Computed values

Formula; Space group; System; Functional; Remark; Surface energy [J/m²]
(100) CsK2AsO4 surface; I-42m; t_film = 15.9 Å; r2SCAN+D3(BJ); -; 0.48
(10-10) Cs2PtF6 surface; P-3m1; t_film = 10.7 Å; HSEsol; doubtful: it includes the strain energy of another functional's geometry; 0.18
(100) HfAg3 surface; P4/nmm; t_film = 8.0 Å; DFT (PBEsol); -; 1.52
(010) Na2PtS2 surface; Immm; t_film = 16.5 Å; DFT-LDA; doubtful: it includes the strain energy of another functional's geometry; 0.51